First-principles data

Calculations on the (111) surface plane of L12 FePt₃ with RPBE yield a RPBE ΔE_ads(*H) of -0.35 eV, a RPBE ΔE_ads(*N) of 0.69 eV and a ΔE_H* − ΔE_N* (RPBE) of -1.037 eV.
Calculations on the (103) surface plane of ZnZr₂ [No. 139] (slab: large) with RPBE yield a RPBE ΔE_ads(*H) of -1.02 eV.